amorphous P0.9Ga0.1O2.4 on Ge was studied in r2SCAN (remark: a learned potential made the glass; this method failed its lab check), where its insulator density equals 2.085 g/cm³ and its insulator's optical permittivity equals 2.036. a-Y₀.₉La₀.₁O₁.₅ deposited on Si was studied in r2SCAN (remark: a learned potential made the glass; this method failed its lab check), where its insulator density equals 5.035 g/cm³ and its insulator's optical permittivity equals 3.780. Within r2SCAN, a-Zr₀.₈Sr₀.₂O₁.₈ deposited on 1L-MoS₂ (remark: a learned potential made the glass; this method failed its lab check) is found to have an insulator density of 4.972 g/cm³ and an insulator's optical permittivity of 4.020. Within r2SCAN, amorphous B0.9Ti0.1O1.55 on InGaAs2 (remark: a learned potential made the glass; this method failed its lab check) is found to have an insulator density of 1.670 g/cm³ and an insulator's optical permittivity of 2.120. a-Ga₀.₆Zr₀.₄O₁.₇ deposited on Si₃Ge was studied in r2SCAN (remark: a learned potential made the glass; this method failed its lab check), where its insulator density equals 5.076 g/cm³ and its insulator's optical permittivity equals 3.842. Within r2SCAN, a-TaO₁.₈₂N₀.₄₅ deposited on 4H-SiC (remark: a learned potential made the glass) is found to have an insulator density of 7.367 g/cm³ and an insulator's optical permittivity of 4.704. Within r2SCAN, a-Sm₀.₆Hf₀.₄O₁.₇ deposited on 4H-SiC (remark: a learned potential made the glass) is found to have an insulator density of 7.897 g/cm³ and an insulator's optical permittivity of 4.033. Within r2SCAN, a-BaTiO₃ deposited on GaN (remark: a learned potential made the glass) is found to have an insulator density of 4.274 g/cm³ and an insulator's optical permittivity of 3.422. Within r2SCAN, amorphous MgSiO3 on monolayer MoS2 (remark: a learned potential made the glass; this method failed its lab check) is found to have an insulator density of 2.592 g/cm³ and an insulator's optical permittivity of 2.401. a-Si₀.₇Nb₀.₃O₂.₁₅ deposited on 1L-MoS₂ was studied in r2SCAN (remark: a learned potential made the glass; this method failed its lab check), where its insulator density equals 2.490 g/cm³ and its insulator's optical permittivity equals 2.463. Within r2SCAN, a-Zn₀.₆Ta₀.₄O₁.₆ deposited on GaN (remark: a learned potential made the glass) is found to have an insulator density of 6.691 g/cm³ and an insulator's optical permittivity of 3.977. Within r2SCAN, a-Ga₀.₉Hf₀.₁O₁.₅₅ deposited on Ge₇Sn (remark: a learned potential made the glass; this method failed its lab check) is found to have an insulator density of 5.548 g/cm³ and an insulator's optical permittivity of 3.504. amorphous Ca0.6Be0.4O1 on GaN was studied in r2SCAN (remark: a learned potential made the glass), where its insulator density equals 2.726 g/cm³ and its insulator's optical permittivity equals 3.006. a-Hf₀.₇B₀.₃O₁.₅₉N₀.₁₈ deposited on 4H-SiC was studied in r2SCAN (remark: a learned potential made the glass), where its insulator density equals 7.428 g/cm³ and its insulator's optical permittivity equals 3.824. amorphous Mg0.6Hf0.4O1.4 on InGaAs2 was studied in r2SCAN (remark: a learned potential made the glass; this method failed its lab check), where its insulator density equals 6.130 g/cm³ and its insulator's optical permittivity equals 3.437. Within r2SCAN, a-Ge₀.₆Al₀.₄O₁.₃₁N₀.₃₃ deposited on 4H-SiC (remark: a learned potential made the glass) is found to have an insulator density of 3.591 g/cm³ and an insulator's optical permittivity of 2.921. Within r2SCAN, amorphous Zr0.7P0.3O1.84N0.2 on 4H-SiC (remark: a learned potential made the glass) is found to have an insulator density of 3.954 g/cm³ and an insulator's optical permittivity of 3.561. a-Er₀.₈Ti₀.₂O₀.₉₇N₀.₄₂ deposited on Ge was studied in r2SCAN (remark: a learned potential made the glass; this method failed its lab check), where its insulator density equals 7.825 g/cm³ and its insulator's optical permittivity equals 4.629. a-Nd₀.₈Ti₀.₂O₁.₆ deposited on Si was studied in r2SCAN (remark: a learned potential made the glass; this method failed its lab check), where its insulator density equals 6.282 g/cm³ and its insulator's optical permittivity equals 4.264. Within r2SCAN, a-SiO₀.₄₄N₁.₀₄ deposited on Si (remark: a learned potential made the glass; this method failed its lab check) is found to have an insulator density of 2.609 g/cm³ and an insulator's optical permittivity of 3.225. amorphous Ge0.9Ga0.1O1.95 on monolayer WSe2 was studied in r2SCAN (remark: a learned potential made the glass; this method failed its lab check), where its insulator density equals 3.535 g/cm³ and its insulator's optical permittivity equals 2.541. Within r2SCAN, a-Hf₀.₇Ga₀.₃O₁.₈₅ deposited on 1L-MoS₂ (remark: a learned potential made the glass; this method failed its lab check) is found to have an insulator density of 7.637 g/cm³ and an insulator's optical permittivity of 3.803. Within r2SCAN, a-LuScO₃ deposited on GaN (remark: a learned potential made the glass) is found to have an insulator density of 6.687 g/cm³ and an insulator's optical permittivity of 3.923. a-Si₀.₆Zr₀.₄O₁.₇₁N₀.₁₉ deposited on GaN was studied in r2SCAN (remark: a learned potential made the glass), where its insulator density equals 3.388 g/cm³ and its insulator's optical permittivity equals 3.120.